Computed values

| Compound | Symmetry | System | Theory | Remark | Result |
|---|---|---|---|---|---|
| Ta₃Nb₄C₇ | #166 | P dopant on a C site (site 2 of 4), 14.3% P-doped | r2SCAN+SOC | - | DOS near EF (about ±0.4 eV) 0.353 states/eV per atom |
| Pb4SSeTe2 | Cm | - | vdW-DF3-opt1 | doubtful | direction-averaged hole mass mh (harmonic mean) 0.120 m_0 |
| Y₄SiSeS₂ | #10 | neutral Se vacancy, 32-atom host supercell | r2SCAN meta-GGA | - | DOS near EF (about ±0.4 eV) 0.336 states/eV per atom |
| KNaPdSe₂ | #36 | Ag dopant on a Pd site, on 1 of 6 sublattice sites | PET-OMat-S (machine-learned potential) | - | substitution energy E_sub 0.87 eV |
| Hf₃VSe₆Te₂ | #6 | - | r2SCAN+D3(BJ) | - | net magnetic moment μ 0.11 μB/atom |
| HfGe | #225 | (001) slab, slab thickness = 10.7 Å | r2SCAN meta-GGA | - | DOS near EF (about ±0.2 eV) 0.217 states/eV per atom |
| Ta₄SiSe₈ | #216 | (001) slab, slab thickness = 15.5 Å | DFT-LDA | - | DOS near EF (about ±0.2 eV) 0.362 states/eV per atom |
| V₄Ni₂Pd | #65 | - | RPA@r2SCAN | - | ΔE_mix vs. P6/mmm V₄Ni₃ and P6/mmm V₄Pd₃ -6.843 meV per atom |
| Nb4Ru4CN3 | I4mm | - | r2SCAN meta-GGA | - | bulk modulus B 298 GPa |
| Sc2GaAlN4 | C2/m | - | HISS | - | computed lowest direct band-gap energy E_dir 3.446 eV; direction-averaged hole mass mh (harmonic mean) 0.648 m_0 |
| BaCuAs | #109 | (110) slab, slab thickness = 7.8 Å | HISS | - | electron affinity 2.64 eV |
| WRh₂Co | #38 | Cu dopant on a Co site, on 1 of 8 sublattice sites | DFT (PBEsol) | - | unit cell dimension a 4.243 Å; lattice constant b 5.367 Å; c 9.224 Å; ⟨dNN⟩ (dopant site, 12-fold coordination) 2.662 Å; relative change in volume per atom 0.345 % |
| ScGa2AlN4 | Pm | - | DFT (PBEsol) | - | unit cell dimension a 5.190 Å; lattice constant b 3.237 Å; c 5.628 Å |
| WMoAl₂N₄ | #156 | P dopant on a N site (next to 4 Al), on 1 of 16 sublattice sites | HSE06 hybrid DFT | - | computed energy gap between occupied and unoccupied states 0.140 eV |
| Hf₃Ge₂ | #127 | - | optB88-vdW | - | DOS near EF (about ±0.4 eV) 0.672 states/eV per atom |
| NiCuAl | #63 | - | SevenNet-l3i5 (machine-learned potential) | doubtful: it relaxed to a cell whose proportions differ from the given one's by over 8% | lowest optical phonon frequency at Γ (imaginary shown as negative) 47.52 cm-1 |
| cesium tetrachloroaluminate (CsAlCl₄) | #62 | neutral Cl vacancy (site 1 of 3), 24-atom supercell, elemental reference states | r2SCAN+D3(BJ)-ATM | - | formation energy 4.25 eV |
| PtCuGa₄ | #123 | (101) slab, slab thickness = 13.5 Å | BEEF-vdW | - | DOS near EF (about ±0.2 eV) 0.388 states/eV per atom |
| Ti₄P₃ | #220 | Se dopant on a P site, on 1 of 12 sublattice sites | mBEEF | - | substitution energy E_sub 0.87 eV |
| Si₅C | #36 | Ge dopant on a C site, on 1 of 6 sublattice sites | vdW-DF-cx | doubtful: it includes the strain energy of another functional's geometry | substitution energy E_sub -1.06 eV |
| AlB2-type vanadium diboride | - | (101̄1) slab, slab thickness = 15.6 Å | DFT-LDA | - | DOS near EF (about ±0.2 eV) 0.386 states/eV per atom |
| Y4Pd3Ge | Pmm2 | neutral Pd vacancy (site 2 of 3), 32-atom cell, from the pure elements | MACE-MPA-0 (machine-learned potential) | - | formation energy 2.16 eV |
| Fe₆Co₃Ni₃Pt₂ | #38 | - | r2SCAN meta-GGA | - | volume 12.0 Å³ per atom |
| MAX-phase niobium gallium carbide | - | Mg dopant on a Nb site, on 1 of 16 sublattice sites | r2SCAN meta-GGA | - | substitution energy E_sub 1.44 eV |